With PBE, we obtain for Hf2ZrVTiN5 in No. 44 (remark: doubtful: it includes the strain energy of another functional's geometry) an energy of mixing from Hf2Zr2TiN5 and Hf2V2TiN5 in the Immm structure of 2.964 meV/atom.
Calculations on TiNiSi in F-43m with PBEsol yield a bulk modulus of 171 GPa.
With PBE+D3(BJ), we obtain for SnMoS4 in No. 8 a volume of 19.5 Å³ per atom.
Calculations on a (111) film of Mg2Ge (about 11 Å thick, with Be for the outermost Mg) with PBE0@PBE yield a calculated smallest direct gap of 1.700 eV.
Calculations on a Zn_Cu center in RuCuAl4 in No. 97 (1 in every 4 substituted) with PBEsol yield a substitution energy of 0.42 eV.
With LDA, we obtain for 3R-molybdenum(IV) sulfide in No. 160 a calculated smallest direct gap of 1.806 eV.
With BLYP, we obtain for a Sb_Ge^{0} center in a sheet of GST-124 (GeSb2Te4) (28-site supercell) (remark: doubtful) a work function of 3.60 eV.
Calculations on Ti4CN3 in Pm-3m with PET-OMAD-S (machine-learned potential) yield an elastic Debye temperature of 905.9 K.